{"compound": "Pt substituting for one Ir atom at a depth of 0.6 Å in Si-terminated IrSi(011)", "system": "axis convention b < a < c", "method": "BEEF-vdW on rescaled rev-vdW-DF2 geometries", "remark": "the same calculation in rev-vdW-DF2 missed its lab check on pure metals", "substitution energy of Pt for Ir relative to bulk Pt and bulk Ir [eV]": -0.33, "segregation energy E_seg with respect to the same type of site at a depth of 3.5 Å (negative if this site is favoured) [eV]": -0.17}
{"compound": "porous organosilicate glass (SiCOH) with two methyl groups to three Si (modelled as Si27C18O45H54)", "system": "one Ne atom, at one cell's lowest site, centred 2.98 Å from the nearest atom of the undisturbed glass, closest contact Ne to H 2.98 Å, at rest", "method": "r2SCAN+rVV10", "remark": "the glass is a bond-switching model", "Ne Bader charge [e]": -0.01, "maximum displacement d_max of any glass atom [Å]": 0.04, "ΔE_strain of the amorphous host [eV]": 0.00}